Simulation summary

Within r²SCAN and r²SCAN+rVV10, orthorhombic Au$_{2}$GeS$_{4}$Sr [I222, no. 23] is found to have a largest component of the Pockels tensor of 3.98 pm/V, a largest product of the cubed refractive index and the Pockels coefficient of 57.0 pm/V and a highest n³r normalized by the relative permittivity in the field direction of 4.20 pm/V.
Within r²SCAN with spin–orbit coupling, hole carriers in orthorhombic Bi$_{2}$O$_{6}$W [Cmc2$_{1}$, no. 36] is found to have a S (900 K, doping 1e+18 cm⁻³) of 851 μV K⁻¹, a S (900 K, doping 1e+19 cm⁻³) of 653 μV K⁻¹, a S (900 K, doping 1e+20 cm⁻³) of 455 μV K⁻¹ and a S (900 K, doping 1e+21 cm⁻³) of 259 μV K⁻¹.
Within r²SCAN with spin–orbit coupling, hole carriers in orthorhombic CuInS$_{3}$Zr [Cmcm, no. 63] (remark: The undoped crystal's own electrons and holes change the coefficient by 10 μV/K or more up to 10¹⁸ per cm³ at 600 K and up to 10¹⁹ at 900 K, and the second set's often at heavier doping and lower temperature too. Those values hang on the gap, and on giving electrons and holes the same relaxation time. r2SCAN usually makes a gap too narrow. HSE06 gives these bands a gap of 1.14 eV) is found to have a S (900 K, doping 1e+18 cm⁻³) of 117 μV K⁻¹, a S (900 K, doping 1e+19 cm⁻³) of 393 μV K⁻¹, a S (900 K, doping 1e+20 cm⁻³) of 263 μV K⁻¹ and a S (900 K, doping 1e+21 cm⁻³) of 113 μV K⁻¹.
Hole carriers in orthorhombic Ag$_{2}$STe [Cmc2$_{1}$, no. 36] was studied in r²SCAN with spin–orbit coupling (remark: The undoped crystal's own electrons and holes change the coefficient by 10 μV/K or more up to 10²⁰ per cm³ at 300 K, up to 10²⁰ at 600 K and up to 10²¹ at 900 K, and the second set's often at heavier doping and lower temperature too. Those values, of which some even have their sign reversed, hang on the overlap, and on giving electrons and holes the same relaxation time. r2SCAN can close a real gap. HSE06 gives these bands no gap), where its S (300 K, doping 1e+18 cm⁻³) equals -17 μV K⁻¹, its S (300 K, doping 1e+19 cm⁻³) equals -16 μV K⁻¹, its S (300 K, doping 1e+20 cm⁻³) equals -16 μV K⁻¹ and its S (300 K, doping 1e+21 cm⁻³) equals 15 μV K⁻¹.